gas-phase dissociative ionization e⁻ + Co(CO)2(NO)(NCMe) → Co(CO)2(NO)⁺ + MeCN + 2 e⁻, NCMe: acetonitrile by ωB97M-V//ωB97X-D3(BJ) (remark: not checked against measurements; spin-contaminated) => thermochemical threshold energy at 0 K 8.14 eV
formation of cyclo[C(CH<sub>2</sub>CH<sub>3</sub>)(O)CCCHCH]* and H* from cyclo[C(CH<sub>2</sub>CH<sub>3</sub>)(O)CCHCHCH]* on the Ru(10-15) facet by rev-vdW-DF2 (remark: not checked against measurements) => reaction energy (each species adsorbed separately) -0.21 eV